First-principles data

With HISS, we obtain for intermetallic MnOs6Ga in #187 a density of states N(E) averaged over approximately EF ± 0.2 eV of 0.664 states/eV per atom.

With LDA, we obtain for Ge3Si3C4 in #44 (+2.25% shear strain between [010] and [100]) a density of states N(E) averaged over approximately EF ± 0.2 eV of 0.130 states/eV per atom.

With HISS, we obtain for hafnium aluminum gallium nitride (Hf6AlGaN) in #156 (on the lattice of Hf6InGaN) a density of states N(E) averaged over approximately EF ± 0.2 eV of 0.595 states/eV per atom.

Calculations on niobium molybdenum sulfide (NbMoS4) in #10 with GFN1-xTB (tight binding) yield a density of states N(E) averaged over approximately EF ± 0.2 eV of 0.791 states/eV per atom.

Calculations on AuPd2Sn2 in Pmma with r2SCAN yield a density of states N(E) averaged over approximately EF ± 0.2 eV of 0.369 states/eV per atom.

Calculations on Ca5Mg4Al in P4/mmm with rev-vdW-DF2 yield a density of states N(E) averaged over approximately EF ± 0.2 eV of 0.697 states/eV per atom.

With HSE06, we obtain for Cu2TeSe6 in #162 (remark: doubtful) a density of states N(E) averaged over approximately EF ± 0.2 eV of 0.517 states/eV per atom.

With PBEsol, we obtain for SnSi4CGe4 in #119 a density of states N(E) averaged over approximately EF ± 0.2 eV of 0.198 states/eV per atom.

With r2SCAN, we obtain for intermetallic V5Mo4 in #164 a density of states N(E) averaged over approximately EF ± 0.2 eV of 0.868 states/eV per atom.

With r2SCAN, we obtain for Sn3Ti3CoSeS in P-6 a density of states N(E) averaged over approximately EF ± 0.2 eV of 0.827 states/eV per atom.

With BLYP, we obtain for B2 VRu in #221 (at 8 GPa) a density of states N(E) averaged over approximately EF ± 0.2 eV of 1.839 states/eV per atom and a ⟨vF⟩ of 2.863 10⁵ m/s.

With r2SCAN+D3(BJ), we obtain for niobium molybdenum selenide (NbMoSe4) in #6 a density of states N(E) averaged over approximately EF ± 0.2 eV of 0.522 states/eV per atom, a G_VRH of 32.42 GPa, a Young's modulus (Voigt–Reuss–Hill average) of 79.89 GPa and a Poisson's ratio νH in the Hill approximation of 0.232.

Calculations on scandium carbide (Sc3C2) in #166 with LDA yield a density of states N(E) averaged over approximately EF ± 0.2 eV of 0.378 states/eV per atom.

With TM, we obtain for SrCoCdGa2 in P4/mmm (on the lattice of SrCoZnGa2) a density of states N(E) averaged over approximately EF ± 0.2 eV of 0.693 states/eV per atom, an electron spin polarization in an energy window around EF of -2.22 % and a largest local spin magnetic moment μ_spin of 0.138 μB.

With HSE06, we obtain for iron nitride (Fe6N) in #162 a density of states N(E) averaged over approximately EF ± 0.2 eV of 0.264 states/eV per atom, an electron spin polarization in an energy window around EF of -59.31 % and a largest local spin magnetic moment μ_spin of 2.964 μB.

With PBEsol, we obtain for hcp cobalt in #194 (-1.6% uniaxial strain along [1-100]) a density of states N(E) averaged over approximately EF ± 0.2 eV of 0.856 states/eV per atom, an electron spin polarization in an energy window around EF of -62.45 %, a largest local spin magnetic moment μ_spin of 1.552 μB, an elastic strain energy of 2.868 meV/atom and a uniaxial normal stress (compression negative) of -5.318 GPa. Experiment gives unstrained Co (P63/mmc) an ordered moment of 1.72 μB (for Co, 0 K, neutron diffraction).

Calculations on strontium thallium oxide (SrTlO3) in #221 (on the lattice of BaTlO3) with AM05 yield a density of states N(E) averaged over approximately EF ± 0.2 eV of 0.484 states/eV per atom.

With OFR2, we obtain for intermetallic MnCo7 in #225 (at 6 GPa) a density of states N(E) averaged over approximately EF ± 0.2 eV of 1.210 states/eV per atom, an electron spin polarization in an energy window around EF of -21.26 % and a largest local spin magnetic moment μ_spin of 2.377 μB.

Calculations on tungsten cobalt iridium silicide (W2CoIrSi2) in #166 (on the lattice of W2CoNiSi2) with r2SCAN+rVV10 yield a density of states N(E) averaged over approximately EF ± 0.2 eV of 0.507 states/eV per atom.

With SOGGA, we obtain for intermetallic VZnCd2In3 in #12 a density of states N(E) averaged over approximately EF ± 0.2 eV of 0.380 states/eV per atom.

With r2SCAN, we obtain for FeRu5Si4 in P4/mmm (remark: not the ground state; doubtful) a density of states N(E) averaged over approximately EF ± 0.2 eV of 0.214 states/eV per atom.

Calculations on tungsten telluride (WTe3) in #63 (+3.6% shear strain between [001] and [100]) with HSE06 yield a density of states N(E) averaged over approximately EF ± 0.2 eV of 0.249 states/eV per atom.

Calculations on intermetallic Cu2Al3 in #164 (-0.8% biaxial strain in the (10-10) plane) with r2SCAN+D3(BJ) yield a density of states N(E) averaged over approximately EF ± 0.2 eV of 0.212 states/eV per atom.

Calculations on intermetallic Ca5Ga4Pb in #123 with HISS+SOC yield a density of states N(E) averaged over approximately EF ± 0.2 eV of 0.331 states/eV per atom.